DFT results

Hf9V4Si (space group P63/mmc, No. 194) was studied in PBE, where its formation energy from the elements equals -0.10 eV per atom.